{"formula": "orthorhombic-I HfO2", "sg": "Pbca", "xc": "r2SCAN", "density [g/cm³]": 10.55, "energy above competing phases [meV/atom]": 15, "cohesive energy [eV/atom]": 7.80, "lab value": "HfO2 (phase not stated): cohesive energy 7.815 eV per atom (heats of formation); HfO2 (tetragonal, P42/nmc): density 10010 kg/m³, or 10.01 g/cm³"}
{"formula": "(NO)(BF4)", "sg": "#62", "xc": "r2SCAN+rVV10", "density [g/cm³]": 2.39, "energy above competing phases [meV/atom]": -67, "cohesive energy [eV/atom]": 4.56, "lab value": "density 2.185 g/cm³ (rhombic, 298 K)"}
{"formula": "Hg2GeTe4", "sg": "#31", "xc": "r2SCAN+rVV10", "density [g/cm³]": 7.02, "cohesive energy [eV/atom]": 2.33}
{"formula": "Y3InO4Br2", "sg": "#123", "xc": "r2SCAN", "density [g/cm³]": 5.05, "energy above competing phases [meV/atom]": 124, "cohesive energy [eV/atom]": 5.82}